Computed values

hexagonal MnNiGe (space group P6₃/mmc); r2SCAN; dNN(Ni–Ge) 2.35 Å; dNN(Mn–Ge) 2.72 Å
rhombohedral Ac₂SeCl₂ (space group R3̄m); r2SCAN+rVV10; dNN(Ac–Cl) 3.05 Å; dNN(Ac–Se) 3.07 Å
orthorhombic intermetallic ScPt₂Al (space group Pmmm); r2SCAN; dNN(Pt–Al) 2.63 Å; dNN(Sc–Pt) 2.89 Å
monoclinic nickel manganese telluride Ni₂MnTe₆ (space group C2/m); r2SCAN+rVV10; dNN(Ni–Te) 2.55 Å; dNN(Mn–Te) 2.70 Å
tetragonal intermetallic Y₂MgPd (space group P4/mmm); r2SCAN; dNN(Y–Pd) 3.04 Å; dNN(Y–Mg) 3.31 Å
orthorhombic intermetallic Nb₄Pd (space group Fmmm); r2SCAN; dNN(Nb–Pd) 2.76 Å; shortest Nb–Nb bond length 2.79 Å
hexagonal intermetallic Sc₂Pd₃Ag₃ (space group P6₃/mmc); r2SCAN; shortest Ag–Ag bond length 2.81 Å; dNN(Pd–Ag) 2.86 Å; dNN(Sc–Pd) 2.87 Å
monoclinic thallium indium protactinium selenide TlIn₂PaSe₄ (space group P2/m); r2SCAN+rVV10; dNN(Pa–Se) 2.82 Å; dNN(In–Se) 2.93 Å; dNN(Tl–Se) 3.22 Å